[DFT (r2SCAN)] MnThSi (space group Pnma): K_0 = 89 GPa
[DFT (r2SCAN)] GaCo2Fe5(001) (space group P4/mmm), slab: large: r²SCAN ΔE_ads(H) = -0.44 eV, r²SCAN ΔE_ads(N) = -1.53 eV, E_ads(H) − E_ads(N) (r2SCAN) = 1.09 eV
[hybrid DFT (HSE06)] IrLa2O6 (space group P21/c): computed smallest direct band-gap energy E_g,dir = 2.02 eV
[r2SCAN+rVV10] PtSiS(001) (space group Pbca): E_surf = 0.84 J m-2
[DFT (r2SCAN)] sodium orthovanadate(120) (space group Pmn21): E_surf = 0.44 J m-2
[DFT (PBEsol)] MnNb15C16 (space group Im-3m): computed E_g = 0.00 eV
[DFT (r2SCAN)] TiVB3 (space group I41/amd), no spin: volume per atom = 8.7 Å³/atom
[r2SCAN+U+rVV10] thallium metavanadate (space group Pnma): computed smallest direct band-gap energy E_g,dir = 2.72 eV